compound & space group & system & method & remark & result \\
\hline
orthorhombic hafnium disilicide & Cmcm & freestanding 1.3-nm-diameter nanowire oriented along the [001] direction, 30 atoms per repeat, as Hf10Si20, 300 K, current along the wire & RPBE on rescaled r2SCAN geometries & not checked against measurements & Sharvin conductance at a Fermi-level offset of -0.2 eV 5.40 G₀; Sharvin conductance at a Fermi-level offset of -0.1 eV 4.71 G₀; Sharvin conductance at a Fermi-level offset of +0.1 eV 5.89 G₀; Sharvin conductance at a Fermi-level offset of +0.2 eV 8.16 G₀ \\
Er-doped tetragonal (P42/nmc) Hf$_{0.5}$Zr$_{0.5}$O$_2$ with Er on 6.25% of cation sites and compensating vacancies on 1.56% of O sites & - & clamped to the polar phase's (111) plane at +2% biaxial strain, in its own lowest orientation, one quasi-random Hf15Zr15Er2O63 cell & r²SCAN & the same calculation in r2SCAN+rVV10 missed its lab check; the tetragonal cell is distorted, and is tetragonal only on average & relative energy (polar Pca2_1 film = 0) 8.4 meV per formula unit \\
polar Pca2₁ Hf$_{0.5}$Zr$_{0.5}$O$_2$ containing Lu on 6.25% of cation sites together with compensating O-site vacancies on 1.56% of O sites & - & (001) film at +2% biaxial strain, one quasi-random Hf15Zr15Lu2O63 cell, uniform polarization reversal with the polar and spacer layers swapping roles & r2SCAN+rVV10 & this method missed its lab check; the path passes a structure below both polar states; real films switch at far lower fields & ideal coercive field from the steepest point of the switching energy profile, forward 27.9 MV/cm; intrinsic coercive field from max. dE/dP along the path, backward switching 22.8 MV/cm \\
Ga dangling bond (backed by three As) with added OH near the interface of HfO2 on GaAs(110) & - & 0.9 Å into the GaAs from interface 2, the lower (110) face of GaAs against HfO2 & HISS & one site in one model; shallow levels aren't counted; a lower structure may be missing; the passivant also bonds to other atoms & charge state stable throughout the band gap of GaAs 0.00 e \\
a regular As-As bond with added NH near the interface of Al2O3 on As-terminated In0.5Ga0.5As(001) & - & 1.2 Å into the In0.5Ga0.5As from interface 1, the upper As-terminated (001) face of In0.5Ga0.5As against Al2O3 & HISS & one site in one model; a lower structure may be missing; includes a wider rearrangement of the stack; not checked against measurements & reaction energy for passivation exchanging atoms with gas-phase N$_2$ and H$_2$, Fermi level at mid-gap of In$_{0.5}$Ga$_{0.5}$As, exothermic negative -0.18 eV; passivation reaction energy (negative if exothermic) from NH3, releasing H2 (Fermi level at mid-gap of In0.5Ga0.5As) 1.04 eV \\
YAG (yttrium aluminum garnet) & Ia-3d & Ca substituting for Y & r2SCAN with HSE06 band edges + a polaron self-interaction correction & this method missed its lab check on levels & E$_{ZPL}$ (electron capture, initial charge 0) 4.89 eV; structural relaxation energy after a defect of charge 0 captures an electron 1.23 eV; ⟨ħω⟩ (e⁻ capture, initial q = 0) 67 meV; lower bound on the electron–phonon coupling strength (Huang–Rhys S) for electron capture at defect charge 0 18.4; classical nonradiative multiphonon (NMP) barrier for electron capture in charge state 0 2.71 eV; FWHM at 300 K of the luminescence from electron capture by a centre of charge 0 0.73 eV \\
bare hexagonal La2O3(0001) & - & band of the symmetric N-C stretch of CH3 bonded to N (one mode per cell) at the reacting site after the step SiMe3(NMe2) → SiMe3* + NMe2*, 1.2 nm² cell & rev-vdW-DF2 & the product may have lower forms & mean bond distance of the stretching bonds 1.455 Å \\
bare AlN(10-10) & - & Zn atom (in C2H5Zn; bonded to C, and to N of the surface) of the adsorbed product of the step ZnEt2 → ZnEt* + Et*, coverage 1.08 per nm² & r2SCAN ΔSCF on r2SCAN+rVV10 geometries & its lab check passed, but had no case like this; its calibration, in a metal, may not carry over; the product may have lower forms & E$_B$(Zn 2p3/2) (adsorbate-free surface E$_{vac}$ = 0, calibrated to one experimental line) 1027.54 eV \\
Ga-site W near the a-HfO$_2$/a-InGa$_3$Zn$_2$O$_8$ interface & - & 1.5 Å into the amorphous InGa3Zn2O8 from interface 1 & TASK & one site in one model; one charge is only metastable; includes a wider rearrangement of the stack & +2/+1 trap level above the valence band edge of amorphous InGa$_3$Zn$_2$O$_8$ 3.88 eV \\
diamond cubic elemental silicon & Fd-3m & complex formed by a substitutional N impurity and interstitial O, net spin 1 μB at charge 0 and 0 μB at charge -1 & r2SCAN + one-dimensional multiphonon theory with HSE06 coupling & from an extrapolated curve; other routes probably dominate; such values missed their lab check badly, and real capture can be far faster & σ$_p$ (direct multiphonon, 300 K, q = -1) 5.4e-17 cm² \\
clean GaAs(111)A-2×2 & - & reaction Zn(CH3)2(g) → ZnCH3* + CH3* (dissociative adsorption; ZnCH3 goes to the As atom and CH3 to the Ga atom) at two bonded surface atoms (bare Ga and bare As), 1.66 nm² cell & RPBE//r2SCAN+rVV10 & not checked against measurements & adsorption energy of the reactant before it reacts (negative values mean binding) 0.26 eV; E(product) − E(separated reactants) -0.55 eV \\
amorphous GaZnO_x (Ga/Zn = 2/1) & - & O atom (bonded to 2 Ga and 1 Zn at 1.83 to 1.97 Å), defect-free, quenched sample 7 & r2SCAN with semicore states & such values missed their lab check; a learned potential made the glass & ¹⁷O NMR quadrupolar coupling parameter C_Q 5.38 MHz \\
aqueous species Co(C$_6$H$_{18}$N$_4$)(H$_2$O)$_2$²⁺ & - & octahedral, quartet, ligand bound by 4 amine N; ligand, in any protonation state: triethylenetetramine & B3LYP-D4/C-PCM with no outer waters & - & highest harmonic frequency 3837 cm^-1 \\
Ta2N & P-31m & Hf migration by the vacancy mechanism, on Ta's site, paired with a vacancy of Ta & optB86b-vdW on r2SCAN geometries & the same calculation in r2SCAN missed its lab check & activation energy of diffusion at a fixed vacancy concentration 3.55 eV \\
clean (-111) face of HfO$_2$ in the monoclinic phase & - & surface Hf atom (bonded to 6 O, and to Cl of the adsorbate; 1.3 Å below the adsorbate-free surface's top heavy atom; one of 4 alike) beside reacted SiMeCl3 (split into CH3Cl2Si (on Hf and O) and Cl (on Hf)), coverage 0.76 per nm² & r2SCAN ΔSCF on r2SCAN+rVV10 geometries & its lab check passed, but had no case like this; its calibration, in a metal, may not carry over; other products may be lower; less sure for a transition metal in a compound & E$_B$(Hf 4f7/2) (adsorbate-free surface E$_{vac}$ = 0, calibrated to one experimental line) 21.71 eV \\
In-Ga-Zn oxide (amorphous, 2:3:1 metal atomic ratio) & - & Zn atom (bonded to 4 O at 1.86 to 2.08 Å), defect-free, quenched sample 3 & r2SCAN with semicore states & such values missed their lab check; a learned potential made the glass; the sign means little, as η is near 1 & nuclear quadrupole coupling constant C_Q of ⁶⁷Zn -24.0 MHz \\
α-Al2O3 & R-3c & N on O's site next to a vacancy of O, net spin 1 μB at charge +2 and 0 μB at charge +1, in a metastable form at charge +2 & HISS & - & configuration coordinate displacement ΔQ for the +2/+1 transition 1.69 amu^½ Å; largest single-atom relaxation between charge states +2 and +1 0.15 Å \\
first intermediate along the pathway for aqueous Si–O cleavage by HF in SiO$_2$ modeled as the Si(OH)$_3$-OSi(OH)$_3$ cluster & - & 4 further explicit waters, etchant at 1 mol/L, associative path; at this point: adduct & ωB97M-V/SMD//B3LYP-D4 & - & Wiberg bond order between the central Si and the leaving O 0.65; IAO partial charge of the central Si 1.92 e; intrinsic atomic orbital (IAO) charge of the departing oxygen -1.03 e; Si-F WBO (newly formed bond) 0.46 \\
NH$_3$-assisted Si(NHSiH$_3$)(OH)$_2$-NHSiH$_3$ + H2O reaction (aqueous Si–N cleavage, silicon nitride cluster model) & - & 3 further explicit waters, etchant at 1 mol/L, associative path & PBE0-D3(BJ)/SMD//B3LYP-D4 & this method missed its lab check; the change with temperature is unreliable; ωB97M-V's Si-N barriers are far below those from measured etch rates & lg(k/s⁻¹) per bond from Eyring theory at 80 °C and c(etchant) = 1 mol/L 1.9 \\
gas-phase ligand-exchange reaction HfCl$_4$ + In(CH$_3$)$_3$ → Hf(CH$_3$)Cl$_3$ + In(CH$_3$)$_2$Cl & - & - & ωB97X-D3(BJ) & - & entropy change at 298 K and 1 bar from the separated reactants to the singlet activated complex of step 2 of 2 -188.6 J/(mol K); ZPE(TS) − ΣZPE(separated reactants) for step 2 of 2 on the singlet path 5.7 kJ/mol \\
the reaction Pt(CH2CHCH2)2* → Pt(CH2CHCH2)* + CH2CHCH2* on Si-terminated PtSi(011) (axes b < a < c) precovered with 3.8 N(CH3)2 per nm² & - & 1.58 nm² cell & r2SCAN+rVV10//rev-vdW-DF2 & the same calculation in rev-vdW-DF2 missed its lab check on clean surfaces' barriers & activation energy from the adsorbed reactant 0.28 eV; E$_{TS}$ relative to the gas-phase reactant -2.11 eV \\
amorphous GaZnO_x (Ga/Zn = 1/2) & - & H atom (of a hydroxyl; nearest O at 1.025 and 1.52 Å; its O has Ga at 1.92 Å (which has 4 O), Zn at 2.01 Å (4 O), Zn at 2.28 Å (5 O)) at interstitial H (charge +1; as a hydroxyl; nearest metals Ga at 2.2 Å, Ga at 2.4 Å, Zn at 2.5 Å, Zn at 2.7 Å and Zn at 2.9 Å) & HSE06 on r2SCAN geometries & such values missed their lab check, which had only other elements; a learned potential made the glass & electric quadrupole coupling constant C_Q of the ²H nucleus 0.143 MHz; quadrupolar asymmetry 0.17 \\
Al,Nb:HfO$_2$, orthorhombic Pbcn, 6.25% Al + 6.25% Nb on cation sites & - & clamped to the polar phase's (001) plane at -2% biaxial strain, in its own lowest orientation, one quasi-random Hf28Al2Nb2O64 cell & PBEsol & not checked against measurements & shortest pseudocubic lattice parameter 4.881 Å; intermediate pseudo-cubic cell parameter 5.126 Å; pseudocubic long-axis length 5.677 Å \\
α-cristobalite SiO$_2$(101) surface with a single-silanol density of 4.9 nm⁻² & - & reaction O-AlMeCl* + O3 → O-AlCl(OOOMe)* (oxidant's insertion; following O-H* + AlMe2Cl → O-AlMeCl* + CH4; the grafted Al is bonded to one O and one OH of the surface), 1.63 nm² cell & RPBE//r2SCAN+rVV10 & not checked against measurements & adsorption energy of the reactant before it reacts (negative values mean binding) 0.13 eV; E(product) − E(separated reactants) -2.54 eV \\